{"compound": "*MoO₂Cl₂ → *MoO₂Cl + *Cl on Mo(321) predosed with silicon to 5.4 atoms nm⁻²", "system": "in-plane cell area 1.11 nm²", "method": "harmonic transition-state theory on r2SCAN+rVV10//rev-vdW-DF2", "remark": "the same calculation in rev-vdW-DF2 missed its lab check on clean surfaces' barriers; the barrier may be too high, as the path starts above the reactants' lowest state; may be too fast, as any rise to the separated fragments isn't counted", "log10 of the reaction probability per collision from the gas (300 °C)": 0.0}
{"compound": "reaction Rh(C2H4)2(acac)* → Rh(C2H4)(acac)* + C2H4* on Rh(211) precovered with 5.6 CH3 per nm²", "system": "1.78 nm² cell, acac: acetylacetonate", "method": "harmonic transition-state theory on RPBE//rev-vdW-DF2", "remark": "DFT didn't follow the whole path; may be too fast, as any rise to the separated fragments isn't counted", "log10 of the reaction probability per collision from the gas (300 °C, if the layer doesn't block it)": -36.4}
{"compound": "reaction AlCl3* → AlCl2* + Cl* on Al-terminated θ-CuAl2(001) precovered with 2.2 acac per nm²", "system": "1.83 nm² cell, acac: acetylacetonate", "method": "harmonic transition-state theory on r2SCAN+rVV10//rev-vdW-DF2", "remark": "the same calculation in rev-vdW-DF2 missed its lab check on clean surfaces' barriers; the saddle has no imaginary mode on a rigid slab; the surface itself rearranges; counts from the reactant's rearranged layer; the top may be too high, as its layer is in a higher form than the reactant's; may be too fast, as any rise to the separated fragments isn't counted", "log10 of the reaction probability per collision from the gas (300 °C, if the layer doesn't block it)": 0.0}
{"compound": "reaction Ir(hfac)(CO)2* → Ir(hfac)(CO)* + CO* on Ir(111) precovered with 5.6 CO per nm²", "system": "1.61 nm² cell, hfac: hexafluoroacetylacetonate", "method": "harmonic transition-state theory on RPBE//rev-vdW-DF2", "remark": "may be too fast, as any rise to the separated fragments isn't counted", "log10 of the reaction probability per collision from the gas (300 °C, if the layer doesn't block it)": -30.9}
{"compound": "SiH₂CH₃–H bond-breaking step SiH₃CH₃* → SiH₂CH₃* + H* on Si-terminated t-MoSi₂(112) with 4.0 PF₃ nm⁻² preadsorbed", "system": "in-plane cell area 1.24 nm²", "method": "harmonic transition-state theory on r2SCAN+rVV10//rev-vdW-DF2", "remark": "the same calculation in rev-vdW-DF2 missed its lab check on clean surfaces' barriers; the layer has a lower arrangement that the search missed; the surface itself rearranges; counts from the reactant's rearranged layer; the top may be too high, as its layer is in a higher form than the reactant's; the search may have missed a lower arrangement of the layer; only an estimate, as no saddle converged", "log10 of the reaction probability per collision from the gas (300 °C, if the layer doesn't block it)": -6.1}
{"compound": "the reaction Al(CH3)2Cl* → Al(CH3)Cl* + CH3* on Al-terminated Al3Ti(110) precovered with 15.0 F per nm²", "system": "1.4 nm² cell", "method": "harmonic transition-state theory on rev-vdW-DF2", "remark": "this method missed its lab check on clean surfaces' barriers; the layer has a lower arrangement that the search missed; the barrier may be too high, as the path starts above the reactants' lowest state; the surface itself rearranges; the layer rearranges into a higher form than its reference, and a lower one may exist; may include a further rebuilding of the surface; may be too fast, as any rise to the separated fragments isn't counted", "log10 of the reaction probability per collision from the gas (300 °C, if the layer doesn't block it)": -9.5}
{"compound": "transfer of one hydrogen atom from NH₃* to the surface, leaving NH₂*, on Ru(10-15) initially covered with 1.8 Cp rings/nm²", "system": "in-plane cell area 1.69 nm²", "method": "harmonic transition-state theory on optB88-vdW//rev-vdW-DF2", "remark": "the same calculation in rev-vdW-DF2 missed its lab check on clean surfaces' barriers; any barrier to entering the layer is left out", "log10 of the reaction probability per collision from the gas (300 °C, if the layer doesn't block it)": -0.8}
{"compound": "Si₃H₈* → SiH₃SiHSiH₃* + H* on the Si-terminated Mo₃Si(110) surface with 3.7 N(CH₃)₂/nm² preadsorbed", "system": "in-plane cell area 1.35 nm²", "method": "harmonic transition-state theory on r2SCAN+rVV10//rev-vdW-DF2", "remark": "the same calculation in rev-vdW-DF2 missed its lab check on clean surfaces' barriers; the layer rearranges into a higher form than its reference, and a lower one may exist; the search may have missed a lower arrangement of the layer", "log10 of the reaction probability per collision from the gas (300 °C, if the layer doesn't block it)": 0.0}
{"compound": "reaction NiCp(NO)* → Ni(cyclo[CCHCHCHCH])(NO)* + H* on Al-terminated NiAl(100)", "method": "harmonic transition-state theory on optB88-vdW//rev-vdW-DF2", "remark": "the same calculation in rev-vdW-DF2 missed its lab check on barriers; it probably has a faster way to split", "log10 of the reaction probability per collision from the gas (300 °C)": 0.0}
{"compound": "reaction AlH3(N(CH3)3)* → AlH2(N(CH3)3)* + H* on Al-terminated γ-TiAl(110) precovered with 8.8 Cl per nm²", "system": "in-plane cell area 1.37 nm²", "method": "harmonic transition-state theory on optB88-vdW//rev-vdW-DF2", "remark": "the same calculation in rev-vdW-DF2 missed its lab check on clean surfaces' barriers; the layer has a lower arrangement that the search missed; the surface itself rearranges; counts from the reactant's rearranged layer; the search may have missed a lower arrangement of the layer; may include a further rebuilding of the surface; the layer is metastable; no saddle, as the path falls straight to the products; may be too fast, as any rise to the separated fragments isn't counted", "log10 of the reaction probability per collision from the gas (300 °C, if the layer doesn't block it)": 0.0}
{"compound": "SiH₂I₂* → SiH₂I* + I* on the Si-terminated TaSi₂(10-12) surface with 3.9 N(CH₃)₂/nm² preadsorbed", "system": "in-plane cell area 1.53 nm²", "method": "harmonic transition-state theory on RPBE//rev-vdW-DF2", "remark": "the layer rearranges into a higher form than its reference, and a lower one may exist; any barrier to entering the layer is left out; only an estimate, as no saddle converged", "log10 of the reaction probability per collision from the gas (300 °C, if the layer doesn't block it)": -27.7}
{"compound": "dissociation of adsorbed IrCl(CO)₃ into adsorbed Ir(CO)₃ and Cl on C₂H₅-precovered Al/Ir-terminated IrAl(110) (3.9 C₂H₅/nm²)", "system": "in-plane cell area 1.02 nm²", "method": "harmonic transition-state theory on rev-vdW-DF2", "remark": "this method missed its lab check on clean surfaces' barriers; the saddle has no imaginary mode on a rigid slab; any barrier to entering the layer is left out; may be too fast, as any rise to the separated fragments isn't counted", "log10 of the reaction probability per collision from the gas (300 °C, if the layer doesn't block it)": 0.0}